According to GGA-PBEsol, Cs<sub>2</sub>YScSe<sub>4</sub> (P-3m1) (at the lattice parameters of Cs<sub>2</sub>YScS<sub>4</sub>) has a shear modulus (Hill average) of 31.13 GPa, a Young's modulus (Hill average) of 80.70 GPa, an elastic constant C11 of 90.86 GPa, an elastic constant C12 of 45.66 GPa and an elastic constant C13 of 51.22 GPa.
According to GGA-PBEsol, Fe<sub>2</sub>PtAgNi<sub>4</sub> (P4/mmm) has a shear modulus (Hill average) of 91.19 GPa, a Young's modulus (Hill average) of 238.7 GPa, an elastic constant C11 of 290.1 GPa, an elastic constant C12 of 157.3 GPa, an elastic constant C13 of 173.9 GPa and an elastic constant C33 of 279.6 GPa.